Calculated properties

Crystal & Case & Method & Remark & Result \\
\hline
amorphous In-Zn-O with In:Zn = 1:5 & O atom (bonded to 4 Zn; 2.55 Å from the defect) at an O vacancy (charge +2; the missing O was bonded to 1 In and 3 Zn; nearest metals Zn at 2.4 Å, Zn at 2.5 Å, Zn at 2.7 Å, Zn at 3.1 Å and In at 3.1 Å) & HSE06 on r²SCAN geometries & such values missed their lab check; a learned potential made the glass; includes a lasting rearrangement of the glass & NQCC C_Q for ¹⁷O -2.29 MHz \\
amorphous In-Ga-O with In:Ga = 2:1 & O atom (bonded to 1 In and 2 Ga; 3.36 Å from the defect) at interstitial H (charge +1; as a hydroxyl; nearest metals In at 2.4 Å, In at 2.4 Å, In at 2.7 Å, Ga at 2.7 Å and Ga at 2.9 Å) & r2SCAN & such values missed their lab check; a learned potential made the glass & NQCC C_Q for ¹⁷O 5.51 MHz; quadrupolar asymmetry 0.34 \\
In-Ga-Zn oxide (amorphous, 1:4:1 metal atomic ratio) & O atom (bonded to 2 Ga and 1 Zn; 3.69 Å from the defect) at an O vacancy holding two H (charge +2; as one H on metal and a hydroxyl; the missing O was bonded to 1 In, 1 Ga and 1 Zn; nearest metals Ga at 2.0 Å, In at 2.2 Å, Zn at 2.2 Å, Ga at 3.2 Å and Ga at 3.8 Å) & HSE06 on r²SCAN geometries & such values missed their lab check; a learned potential made the glass & NQCC C_Q for ¹⁷O 4.58 MHz \\
amorphous In$_{2}$O$_{3}$ (a-In$_{2}$O$_{3}$) & O atom (bonded to 3 In at 2.09 to 2.18 Å), defect-free quenched configuration #5 & r2SCAN & such values missed their lab check; a learned potential made the glass & NQCC C_Q for ¹⁷O 3.79 MHz; quadrupolar asymmetry 0.26 \\
In-Ga-Zn oxide (amorphous, 1:2:1 metal atomic ratio) & O atom (bonded to 1 In and 2 Ga at 1.86 to 2.14 Å), defect-free quenched configuration #6 & HSE06 on r²SCAN geometries & such values missed their lab check; a learned potential made the glass & NQCC C_Q for ¹⁷O 5.67 MHz \\
amorphous In-Ga-Zn oxide (In:Ga:Zn = 3:1:1) & O atom (bonded to 4 In; 3.78 Å from the defect) at an O vacancy with one H 2.9 Å away (charge -1; as H on metal; the missing O was bonded to 2 In, 1 Ga and 1 Zn; the metals nearest to the vacant site are In at 1.4 Å, Ga at 1.7 Å, In at 2.5 Å, Zn at 2.5 Å and In at 3.6 Å) & r2SCAN & such values missed their lab check; a learned potential made the glass; metals trap two of the electrons, and in HSE06 such forms are almost never as stable as charge +1 & NQCC C_Q for ¹⁷O 2.24 MHz; quadrupolar asymmetry 0.35 \\
In-Ga-Zn oxide (amorphous, 2:3:1 metal atomic ratio) & O atom (bonded to 1 Ga and 2 Zn; 2.96 Å from the defect) at interstitial H (charge +1; as a hydroxyl; nearest metals Ga at 2.4 Å, Ga at 2.5 Å, Ga at 2.6 Å, In at 2.8 Å and Zn at 2.8 Å) & HSE06 on r²SCAN geometries & such values missed their lab check; a learned potential made the glass & NQCC C_Q for ¹⁷O 4.19 MHz \\
amorphous Ga-Zn-O with Ga:Zn = 1:1 & O atom (bonded to 3 Zn; to 1 Ga and 2 Zn without the defect; 1.54 Å from the defect) at interstitial H (charge -1; as a hydroxyl; nearest metals Zn at 2.2 Å, Zn at 2.3 Å, Zn at 2.4 Å, Zn at 2.5 Å and Zn at 2.8 Å) & LAK on r²SCAN geometries & such values missed their lab check; a learned potential made the glass; metals trap two of the electrons; includes a lasting rearrangement of the glass & NQCC C_Q for ¹⁷O 2.66 MHz \\